{"formula": "CdZnSiGeAs4", "sg": "I-4", "xc": "PET-OMat-S (machine-learned potential)", "bulk modulus [GPa]": 58}
{"formula": "Mn2VS4", "sg": "C2/m", "xc": "SevenNet-l3i5 (machine-learned potential)", "bulk modulus [GPa]": 34}
{"formula": "cubic perovskite potassium tantalum oxide", "measured": "bulk modulus = 230 GPa", "xc": "vdW-DF-cx", "bulk modulus [GPa]": 201}
{"formula": "Co3Ni2Cu2", "sg": "R3m", "xc": "PET-OMat-S (machine-learned potential)", "bulk modulus [GPa]": 177}
{"formula": "ScNiLiAl", "sg": "Imm2", "xc": "PET-OMat-S (machine-learned potential)", "bulk modulus [GPa]": 85}
{"formula": "Cu3Ni3Sn2", "sg": "Pm", "xc": "MACE-MPA-0 (machine-learned potential)", "bulk modulus [GPa]": 136}
{"formula": "Pb5SnS3Se3", "sg": "P3m1", "xc": "PBEsol", "bulk modulus [GPa]": 55}
{"formula": "Ba2Sr2Ca3", "sg": "P-1", "xc": "PBEsol", "bulk modulus [GPa]": 13}
{"formula": "CdSnAsSb", "sg": "Cc", "xc": "PET-MAD-S 1.6+D3(BJ) (machine-learned potential)", "bulk modulus [GPa]": 49}
{"formula": "Y2Pd2Cu3", "sg": "C2/m", "xc": "PET-MAD-S 1.6 (machine-learned potential)", "bulk modulus [GPa]": 94}
{"formula": "TaMo4CN4", "sg": "P3m1", "xc": "PBEsol", "bulk modulus [GPa]": 374}
{"formula": "GdPd2Ga3", "sg": "P6/mmm", "xc": "PBEsol", "bulk modulus [GPa]": 123}